{"compound": "KSiH3", "space_group": "Pnma", "method": "HSE06+D3", "HSE06 maximum zone-center phonon frequency without the non-analytical term correction [cm-1]": 2015, "relative contribution of the most intense peak to the total infrared intensity at the HSE06 level [%]": 37, "HSE06 IIR of the most intense line [km/mol per formula unit]": 1606, "total IR intensity per unit volume (HSE06) [km/mol per Å³]": 59.48, "frequency ω of the mode with the highest IR intensity at the HSE06 level [cm-1]": 1885}
{"compound": "Ba2CuO2Br", "space_group": "R-3m, No. 166", "method": "hybrid DFT (HSE06)", "HSE06 maximum zone-center phonon frequency without the non-analytical term correction [cm-1]": 634, "Raman scattering efficiency of the strongest peak above 50 cm⁻¹ (HSE06) [10⁻⁹ per cm and steradian]": 167.8, "total Raman dS/dΩ (HSE06, non-LO modes with ω > 50 cm⁻¹) [10⁻⁹ per cm and steradian]": 175.3, "integrated intensity of the strongest Raman mode normalized to the total spectral area, calculated with HSE06 [%]": 96, "position of the strongest Raman peak (HSE06) [cm-1]": 243}
{"compound": "MgZrF6", "space_group": "Fm-3m, No. 225", "method": "hybrid DFT (HSE06)", "HSE06 maximum zone-center phonon frequency without the non-analytical term correction [cm-1]": 656, "Raman scattering efficiency of the strongest peak above 50 cm⁻¹ (HSE06) [10⁻⁹ per cm and steradian]": 17.0, "total Raman dS/dΩ (HSE06, non-LO modes with ω > 50 cm⁻¹) [10⁻⁹ per cm and steradian]": 26.7, "integrated intensity of the strongest Raman mode normalized to the total spectral area, calculated with HSE06 [%]": 64, "position of the strongest Raman peak (HSE06) [cm-1]": 259}
{"compound": "Ag2Se", "space_group": "Pnma", "method": "hybrid DFT (HSE06)", "HSE06 maximum zone-center phonon frequency without the non-analytical term correction [cm-1]": 168}
{"compound": "SrSn3Te4", "space_group": "P4/mmm, No. 123", "method": "hybrid DFT (HSE06)", "HSE06 maximum zone-center phonon frequency without the non-analytical term correction [cm-1]": 151}
{"compound": "Ag2SnTeSe2", "space_group": "Cmc2_1, No. 36", "method": "HSE06+D3", "HSE06 maximum zone-center phonon frequency without the non-analytical term correction [cm-1]": 263, "relative contribution of the most intense peak to the total infrared intensity at the HSE06 level [%]": 28, "HSE06 IIR of the most intense line [km/mol per formula unit]": 168, "total IR intensity per unit volume (HSE06) [km/mol per Å³]": 3.59}
{"compound": "CuAs2O6", "space_group": "C2/m, No. 12", "method": "hybrid DFT (HSE06)", "HSE06 maximum zone-center phonon frequency without the non-analytical term correction [cm-1]": 776, "Raman scattering efficiency of the strongest peak above 50 cm⁻¹ (HSE06) [10⁻⁹ per cm and steradian]": 156.5, "total Raman dS/dΩ (HSE06, non-LO modes with ω > 50 cm⁻¹) [10⁻⁹ per cm and steradian]": 376.7, "integrated intensity of the strongest Raman mode normalized to the total spectral area, calculated with HSE06 [%]": 42, "position of the strongest Raman peak (HSE06) [cm-1]": 758}
{"compound": "SrMgCr(PO4)2", "space_group": "P-1, No. 2", "method": "hybrid DFT (HSE06)", "HSE06 maximum zone-center phonon frequency without the non-analytical term correction [cm-1]": 1171, "HSE06 IIR of the most intense line [km/mol per formula unit]": 976, "total IR intensity per unit volume (HSE06) [km/mol per Å³]": 52.70, "relative contribution of the most intense peak to the total infrared intensity at the HSE06 level [%]": 12}
{"compound": "RbLiO", "space_group": "Pnma, No. 62", "method": "hybrid DFT (HSE06)", "HSE06 maximum zone-center phonon frequency without the non-analytical term correction [cm-1]": 677, "Raman scattering efficiency of the strongest peak above 50 cm⁻¹ (HSE06) [10⁻⁹ per cm and steradian]": 22.7, "total Raman dS/dΩ (HSE06, non-LO modes with ω > 50 cm⁻¹) [10⁻⁹ per cm and steradian]": 72.9, "integrated intensity of the strongest Raman mode normalized to the total spectral area, calculated with HSE06 [%]": 31, "position of the strongest Raman peak (HSE06) [cm-1]": 523}
{"compound": "SrPo", "space_group": "Fm-3m", "method": "hybrid DFT (HSE06)", "HSE06 maximum zone-center phonon frequency without the non-analytical term correction [cm-1]": 102, "HSE06 IIR of the most intense line [km/mol per formula unit]": 268, "total IR intensity per unit volume (HSE06) [km/mol per Å³]": 3.34, "relative contribution of the most intense peak to the total infrared intensity at the HSE06 level [%]": 100, "frequency ω of the mode with the highest IR intensity at the HSE06 level [cm-1]": 102}
{"compound": "hexagonal Bi2Ge2Te5", "space_group": "P-3m1, No. 164", "method": "HSE06+D3", "HSE06 maximum zone-center phonon frequency without the non-analytical term correction [cm-1]": 172}
{"compound": "Cu2ZnIn2S5", "space_group": "Cm", "method": "hybrid DFT (HSE06)", "HSE06 maximum zone-center phonon frequency without the non-analytical term correction [cm-1]": 354, "HSE06 IIR of the most intense line [km/mol per formula unit]": 419, "total IR intensity per unit volume (HSE06) [km/mol per Å³]": 11.65, "relative contribution of the most intense peak to the total infrared intensity at the HSE06 level [%]": 17, "frequency ω of the mode with the highest IR intensity at the HSE06 level [cm-1]": 229}
{"compound": "MgCr2S4", "space_group": "Fd-3m, No. 227", "method": "hybrid DFT (HSE06)", "HSE06 maximum zone-center phonon frequency without the non-analytical term correction [cm-1]": 387, "HSE06 IIR of the most intense line [km/mol per formula unit]": 1509, "total IR intensity per unit volume (HSE06) [km/mol per Å³]": 18.21, "relative contribution of the most intense peak to the total infrared intensity at the HSE06 level [%]": 63, "frequency ω of the mode with the highest IR intensity at the HSE06 level [cm-1]": 319}
{"compound": "La2ZnMnO6", "space_group": "R-3, No. 148", "method": "hybrid DFT (HSE06)", "HSE06 maximum zone-center phonon frequency without the non-analytical term correction [cm-1]": 716, "HSE06 IIR of the most intense line [km/mol per formula unit]": 2512, "total IR intensity per unit volume (HSE06) [km/mol per Å³]": 84.52, "relative contribution of the most intense peak to the total infrared intensity at the HSE06 level [%]": 25, "frequency ω of the mode with the highest IR intensity at the HSE06 level [cm-1]": 427}
{"compound": "InSbS", "space_group": "Pnma, No. 62", "method": "HSE06+D3", "remark": "relaxed again to a volume 9% smaller than its try's", "HSE06 maximum zone-center phonon frequency without the non-analytical term correction [cm-1]": 290, "Raman scattering efficiency of the strongest peak above 50 cm⁻¹ (HSE06) [10⁻⁹ per cm and steradian]": 11354.0, "integrated intensity of the strongest Raman mode normalized to the total spectral area, calculated with HSE06 [%]": 23, "total Raman dS/dΩ (HSE06, non-LO modes with ω > 50 cm⁻¹) [10⁻⁹ per cm and steradian]": 48660.5}
{"compound": "NiAsO3", "space_group": "P1, No. 1", "method": "hybrid DFT (HSE06)", "HSE06 maximum zone-center phonon frequency without the non-analytical term correction [cm-1]": 880, "HSE06 IIR of the most intense line [km/mol per formula unit]": 581, "total IR intensity per unit volume (HSE06) [km/mol per Å³]": 50.96, "relative contribution of the most intense peak to the total infrared intensity at the HSE06 level [%]": 19, "frequency ω of the mode with the highest IR intensity at the HSE06 level [cm-1]": 708}
{"compound": "Ag2ZnSnS4", "space_group": "I-42m, No. 121", "method": "hybrid DFT (HSE06)", "HSE06 maximum zone-center phonon frequency without the non-analytical term correction [cm-1]": 345, "HSE06 IIR of the most intense line [km/mol per formula unit]": 593, "total IR intensity per unit volume (HSE06) [km/mol per Å³]": 10.23, "relative contribution of the most intense peak to the total infrared intensity at the HSE06 level [%]": 31, "frequency ω of the mode with the highest IR intensity at the HSE06 level [cm-1]": 330}
{"compound": "BaCu2O2", "space_group": "I41/amd", "method": "hybrid DFT (HSE06)", "HSE06 maximum zone-center phonon frequency without the non-analytical term correction [cm-1]": 607, "Raman scattering efficiency of the strongest peak above 50 cm⁻¹ (HSE06) [10⁻⁹ per cm and steradian]": 31.9, "total Raman dS/dΩ (HSE06, non-LO modes with ω > 50 cm⁻¹) [10⁻⁹ per cm and steradian]": 63.9, "integrated intensity of the strongest Raman mode normalized to the total spectral area, calculated with HSE06 [%]": 50, "position of the strongest Raman peak (HSE06) [cm-1]": 485}
{"compound": "GeSe2", "space_group": "Ibam, No. 72", "method": "HSE06+D3", "HSE06 maximum zone-center phonon frequency without the non-analytical term correction [cm-1]": 343, "relative contribution of the most intense peak to the total infrared intensity at the HSE06 level [%]": 78, "HSE06 IIR of the most intense line [km/mol per formula unit]": 379, "total IR intensity per unit volume (HSE06) [km/mol per Å³]": 5.88, "frequency ω of the mode with the highest IR intensity at the HSE06 level [cm-1]": 257}
{"compound": "spinel CdCo2O4", "method": "hybrid DFT (HSE06)", "HSE06 maximum zone-center phonon frequency without the non-analytical term correction [cm-1]": 763, "HSE06 IIR of the most intense line [km/mol per formula unit]": 2327, "total IR intensity per unit volume (HSE06) [km/mol per Å³]": 48.81, "relative contribution of the most intense peak to the total infrared intensity at the HSE06 level [%]": 66, "frequency ω of the mode with the highest IR intensity at the HSE06 level [cm-1]": 535}
{"compound": "Cr2Ta2O11", "space_group": "R-3m, No. 166", "method": "HSE06+D3", "HSE06 maximum zone-center phonon frequency without the non-analytical term correction [cm-1]": 1135, "Raman scattering efficiency of the strongest peak above 50 cm⁻¹ (HSE06) [10⁻⁹ per cm and steradian]": 931.5, "integrated intensity of the strongest Raman mode normalized to the total spectral area, calculated with HSE06 [%]": 35, "total Raman dS/dΩ (HSE06, non-LO modes with ω > 50 cm⁻¹) [10⁻⁹ per cm and steradian]": 2686.8, "position of the strongest Raman peak (HSE06) [cm-1]": 816}
{"compound": "CsBeF3", "space_group": "Pnma, No. 62", "method": "HSE06+D3", "HSE06 maximum zone-center phonon frequency without the non-analytical term correction [cm-1]": 934, "relative contribution of the most intense peak to the total infrared intensity at the HSE06 level [%]": 31, "HSE06 IIR of the most intense line [km/mol per formula unit]": 507, "total IR intensity per unit volume (HSE06) [km/mol per Å³]": 18.19}
{"compound": "YCrO3", "space_group": "Pnma", "method": "hybrid DFT (HSE06)", "HSE06 maximum zone-center phonon frequency without the non-analytical term correction [cm-1]": 718, "HSE06 IIR of the most intense line [km/mol per formula unit]": 668, "total IR intensity per unit volume (HSE06) [km/mol per Å³]": 83.05, "relative contribution of the most intense peak to the total infrared intensity at the HSE06 level [%]": 15}
{"compound": "pseudobrookite Fe2TiO5", "method": "hybrid DFT (HSE06)", "HSE06 maximum zone-center phonon frequency without the non-analytical term correction [cm-1]": 801, "Raman scattering efficiency of the strongest peak above 50 cm⁻¹ (HSE06) [10⁻⁹ per cm and steradian]": 343.2, "total Raman dS/dΩ (HSE06, non-LO modes with ω > 50 cm⁻¹) [10⁻⁹ per cm and steradian]": 2032.8, "integrated intensity of the strongest Raman mode normalized to the total spectral area, calculated with HSE06 [%]": 17}
{"compound": "Hf3GeO8", "space_group": "I-42m, No. 121", "method": "hybrid DFT (HSE06)", "HSE06 maximum zone-center phonon frequency without the non-analytical term correction [cm-1]": 781, "HSE06 IIR of the most intense line [km/mol per formula unit]": 3577, "total IR intensity per unit volume (HSE06) [km/mol per Å³]": 85.13, "relative contribution of the most intense peak to the total infrared intensity at the HSE06 level [%]": 32, "frequency ω of the mode with the highest IR intensity at the HSE06 level [cm-1]": 571}
{"compound": "Ba2CuSi2O7", "space_group": "P-42_1m, No. 113", "method": "hybrid DFT (HSE06)", "HSE06 maximum zone-center phonon frequency without the non-analytical term correction [cm-1]": 997, "HSE06 IIR of the most intense line [km/mol per formula unit]": 1902, "total IR intensity per unit volume (HSE06) [km/mol per Å³]": 42.08, "relative contribution of the most intense peak to the total infrared intensity at the HSE06 level [%]": 25, "frequency ω of the mode with the highest IR intensity at the HSE06 level [cm-1]": 898}
{"compound": "Ba3Fe2O6", "space_group": "I4/mmm, No. 139", "method": "hybrid DFT (HSE06)", "HSE06 maximum zone-center phonon frequency without the non-analytical term correction [cm-1]": 619}
{"compound": "SnGeO3", "space_group": "R-3, No. 148", "method": "HSE06+D3", "HSE06 maximum zone-center phonon frequency without the non-analytical term correction [cm-1]": 748, "relative contribution of the most intense peak to the total infrared intensity at the HSE06 level [%]": 53, "HSE06 IIR of the most intense line [km/mol per formula unit]": 2312, "total IR intensity per unit volume (HSE06) [km/mol per Å³]": 61.71, "frequency ω of the mode with the highest IR intensity at the HSE06 level [cm-1]": 503}
{"compound": "Gd2O2Se", "space_group": "P-3m1, No. 164", "method": "hybrid DFT (HSE06)", "HSE06 maximum zone-center phonon frequency without the non-analytical term correction [cm-1]": 444, "Raman scattering efficiency of the strongest peak above 50 cm⁻¹ (HSE06) [10⁻⁹ per cm and steradian]": 125.4, "total Raman dS/dΩ (HSE06, non-LO modes with ω > 50 cm⁻¹) [10⁻⁹ per cm and steradian]": 406.1, "integrated intensity of the strongest Raman mode normalized to the total spectral area, calculated with HSE06 [%]": 31}
{"compound": "CaCu2O4", "space_group": "I4_1/amd, No. 141", "method": "hybrid DFT (HSE06)", "HSE06 maximum zone-center phonon frequency without the non-analytical term correction [cm-1]": 711}
{"compound": "Ag2IrF6", "space_group": "C2/m", "method": "hybrid DFT (HSE06)", "HSE06 maximum zone-center phonon frequency without the non-analytical term correction [cm-1]": 614}
{"compound": "CaMnF6", "space_group": "R-3", "method": "hybrid DFT (HSE06)", "remark": "relaxed again to an a axis 7% longer than its try's", "HSE06 maximum zone-center phonon frequency without the non-analytical term correction [cm-1]": 653, "HSE06 IIR of the most intense line [km/mol per formula unit]": 1422, "total IR intensity per unit volume (HSE06) [km/mol per Å³]": 23.62, "relative contribution of the most intense peak to the total infrared intensity at the HSE06 level [%]": 48, "frequency ω of the mode with the highest IR intensity at the HSE06 level [cm-1]": 601}